Crystal; Symmetry; Case; Functional; Remark; Result
CuRhTe4; P2/m, No. 10; -; r2SCAN0; -; net magnetic moment μ 0.00 μB per atom
matlockite-type CaHBr; -; -; r2SCAN+rVV10; -; formation energy per atom -1.55 eV atom⁻¹
Zr2Ni17; P6_3/mmc, No. 194; -; r²SCAN; -; "electronic DOS at the Fermi energy normalised by its emptier-side mean 1.335; average electronic DOS on the emptier side of EF 0.73 per eV per atom"
hexagonal K3Sb; -; (10-10) surface plane; r²SCAN; may be polar; γ_surf 0.39 J m-2
Ca2RuH6; Fm-3m, No. 225; -; HSE; -; calculated direct gap Eg^dir 3.91 eV
ScNiRu; Imma, No. 74; -; PBEsol+DMFT at 600 K with a fixed double counting, paramagnetic; -; "Eg (DMFT, paramagnetic) 0.0 eV; m*/m_band (DMFT) 1.22; γ_DMFT per f.u. 7.6 mJ/(mol K²); DMFT local moment μ_loc (instantaneous) 1.495 Bohr magnetons; DMFT persistent local moment 0.11 Bohr magnetons"
Sc4SnS2; Cmcm, No. 63; (023) surface plane; r²SCAN; -; γ_surf 1.07 J m-2
TiVN; Pmn2_1, No. 31; (111) surface plane; r²SCAN; -; γ_surf 2.61 J m-2
Fe3B4; Immm, No. 71; -; r²SCAN; -; "shear modulus μ 163 GPa; Young modulus 405 GPa"
FeZrTaO6; P4_2nm, No. 102; -; r2SCAN+U; -; "shear modulus μ 100 GPa; Young modulus 261 GPa"
Hf4AlC3; P6_3/mmc, No. 194; -; r²SCAN; -; "D_calc 11.07 g/cm3; formation energy with respect to competing phases 0 meV/atom; cohesive energy (E_coh) 7.43 eV atom⁻¹; total DOS at the Fermi energy 0.16 per eV per atom"
Sr2Al3Si; Pmm2; (011) surface; r²SCAN; perhaps lowered by a distortion; γ_surf 1.01 J m-2
LaNiSb; P63/mmc; -; r²SCAN; -; formation energy per atom -0.97 eV atom⁻¹
ZrAl4C4; P-3m1; -; r²SCAN; -; formation energy per atom -0.39 eV atom⁻¹
pyrochlore Sc2Ge2O7; -; -; r²SCAN; -; atomic volume 10.1 Å^3/atom
BaSrMgSi2O7; P21; -; r²SCAN; -; "D_calc 3.98 g/cm3; formation energy with respect to competing phases 1 meV/atom; cohesive energy (E_coh) 6.13 eV atom⁻¹"